Task: estimate the DFT (LDA) result for Bi₂GeTe₄ in R3̄m ((0001) plane strained biaxially by +1%).
Answer: effective mass of electrons 0.12 m0

Q: What does DFT-PBEsol give for BiLi₄Nb₂O₁₂Ta in R3 (+3% [0001] uniaxial strain)?
A: The effective mass of electrons is 2.30 m0.

Task: estimate the DFT-PBE result for Bi₂O₆W in Cmce (+2% [001] uniaxial strain).
Answer: effective mass of electrons 0.31 m0

Q: What does GFN1-xTB (tight binding) give for O₂Ti in P6₄22 ((0001) plane strained biaxially by -2%)?
A: The effective mass of electrons is 2.31 m0.
In experiments on unstrained O2Ti (anatase, I41/amd), the electron mass is 1 m_e (single crystal).